First-principles data

single interstitial Mo atom in a-SiO2, cell average, taking the minimum-energy configuration from each cell / PBEsol on r2SCAN geometries (remark: not checked against measurements; a learned potential made the glass) / E(+3/+2) - E_VBM 0.20 eV
orthorhombic silicon carbodiimide nitride (Aea2), Al replacing C / r2SCAN with HSE06 band edges (remark: an unsure finite-size correction; the host's gap may be too narrow; this method missed its lab check) / E(+3/+1) - E_VBM 0.96 eV / E_CBM - E(+3/+1) 4.81 eV
zinc blende gallium phosphide, Ru replacing Ga / DD-RSH-CAM (remark: less sure for a partly filled d or f shell; a charge may not be stable) / E(-1/-2) - E_VBM 2.22 eV / E_CBM - E(-1/-2) 0.10 eV
4H-silicon carbide (P6_3mc), Ag replacing Si, ground-state structure at each charge state q / DD-r2SCAN (remark: the spin is unsure; not checked against measurements) / E(0/-1) - E_VBM 1.66 eV / d(ET − EV)/dp, 0/-1 level 3 meV/GPa / pressure dependence of the (0/-1) level depth below EC, d(EC − ET)/dP 0 meV/GPa
diamond (carbon), F interstitial / r2SCAN with HSE06 band edges (remark: a lower state may be missing; the host's gap may be too narrow) / E(+1/0) - E_VBM 3.40 eV / E_CBM - E(+1/0) 1.90 eV
wurtzite cadmium sulfide (P6_3mc), Na interstitial / HSE06 + a hydrogenic model with r2SCAN's band mass (remark: a lower state may be missing; this method missed its lab check) / E(+1/0) - E_VBM 2.20 eV / E_CBM - E(+1/0) 0.03 eV [lab value: CdS (P63mc): defect level below the conduction band 31.5 meV (for Na, interstitial donor)]
HfSiO4 (I41/amd), P on O's site / HSE (remark: an unsure finite-size correction; the host's gap may be too narrow; not checked against measurements) / E(+5/+3) - E_VBM 2.86 eV / E_CBM - E(+5/+3) 4.35 eV
cubic In3AlAs4 (P-43m), B replacing As, alloy with ordered site occupancies / r2SCAN+rVV10 with HSE06 band edges (remark: not converged with the cell's size; spin-orbit coupling matters here, and is left out) / E(0/-1) - E_VBM 0.00 eV / E_CBM - E(0/-1) 1.04 eV